[Ce(H3SiO4)(OH)(H2O)6]⁺ dissolved in water, square antiprismatic, doublet, ligand bound by 1 O, protonated at O ×3; ligand, in any protonation state: silicate by B3LYP-D4/C-PCM with no outer waters -> bond length from Ce to the ligand's O 2.321 Å, bond length from Ce to hydroxide 2.366 Å, shortest bond length from Ce to water 2.638 Å, longest bond length from Ce to water 2.694 Å